Calculated properties

- Pb3ZrSn2O9 (lead zirconium tin oxide) (P4/mmm), fixed Pb3ZrTi2O9 cell: DFT-PBEsol (remark: doubtful) reciprocal of the direction-averaged inverse hole effective mass 0.514 mₑ
- Cd4S3Se (C2/m): DFT-r2SCAN formation energy -0.69 eV/atom